Simulation summary

| Formula | Space group | Method | Result |
|---|---|---|---|
| Sr2CN2F2 | P-3m1 | GAM | average high-frequency dielectric constant 2.596; direction-averaged n(0) 1.611; refractive index difference ne − no 0.188 |
| ScAlTa2O8 | Cmmm | SOGGA | average high-frequency dielectric constant 5.046; direction-averaged n(0) 2.246 |